Simulation summary

Crystal; System; Theory; Remark; Result
in-plane Pt diffusion at the Ir(111)/TiN(111) coincidence interface (Ti-terminated TiN); lattices matched 16:13 by surface cells, in-plane rotation 13.9°, TiN lattice strained to fit by 0.8% and 0.8%; RPBE; "the same calculation in r2SCAN missed its lab check; an idealized interface; metastable, as the host can rebuild around the defect"; solute segregation energy from the preferred site in bulk iridium (negative for binding) -0.35 eV
Al at the Σ9 (114)[1-10] symmetric tilt grain boundary in fcc Ir; 0.8 solute atoms per nm²; RPBE; "the same calculation in r2SCAN missed its lab check; a lower structure may exist"; min. E_seg, E(most stable segregation site) − E(most stable site in bulk Ir) -0.36 eV